Computed values

Crystal & Space group & Functional & Compression modulus [GPa] \\
\hline
CoRuAsO6 & P-31c & r2SCAN+U & 157 \\